First-principles data

Q: What does r²SCAN give for Cu₂GaF₆ (copper gallium fluoride) (Pnnm, orthorhombic)?
A: The calculated smallest valence-to-conduction band separation at the same k-point is 0.09 eV.